Computed values

[r2SCAN+U] Mn3Cr3Sn2O16 (space group Cm): magnetisation = 0.65 T
[r2SCAN] Ba4YPt3O12 (space group C2/m): magnetisation = 0.037 T, spin polarisation at Fermi level = -62 %
[r2SCAN] BiCu2F8 (space group I422): magnetisation = 0.077 T, spin polarisation at Fermi level = 100 %
[r2SCAN+U] Sr3YFe2O9 (space group P-3m1): magnetisation = 0.43 T, spin polarisation at Fermi level = 100 %
[r2SCAN] Sr3ScAl2O8 (space group C2/c): magnetisation = 0.060 T
[r2SCAN] Ti4CuGe3 (space group I4/mcm): magnetisation = 0.17 T, spin polarisation at Fermi level = -13 %
[r2SCAN+rVV10] Sr2PdP (space group P21/m): magnetisation = 0.014 T, spin polarisation at Fermi level = -3 %
[r2SCAN] Ba2EuMoO6 (space group Fm-3m): magnetisation = 0.53 T, spin polarisation at Fermi level = 100 %
[r2SCAN] La2CoRu2 (space group Immm): magnetisation = 0.32 T, spin polarisation at Fermi level = -53 %
[r2SCAN] ScMg2Zr4 (space group Cmmm): magnetisation = 0.096 T, spin polarisation at Fermi level = 1 %
[r2SCAN+rVV10] RbCuCrTe2S (space group P21/m): magnetisation = 0.21 T, spin polarisation at Fermi level = 39 %
[r2SCAN] Rb2PuSi3O9 (space group P63/m): magnetisation = 0.20 T
[r2SCAN+U] CsAg2CeBr6 (space group R3): magnetisation = 0.034 T
[r2SCAN+rVV10] C18H26N2O20Yb2 (space group P-1): magnetisation = 0.036 T
[r2SCAN] NpFe (space group Fd-3m): magnetisation = 0.39 T, spin polarisation at Fermi level = 75 %
[r2SCAN] Y2Co3Si (space group P63/mmc): magnetisation = 0.43 T, spin polarisation at Fermi level = -2 %